Calculated properties

Compound  Case  Functional  Remark  (0/-1) charge transition level above the VBM of 4H-SiC [eV]
B substituting for C close to the interface of SiO2 with the polar 4H-SiC surfaces  interface 1 (SiO2 on the silicon face, (0001), of 4H-SiC), 1.3 Å into the 4H-SiC  TASK  one site in one model; the same calculation in HSE06 missed its lab check  0.45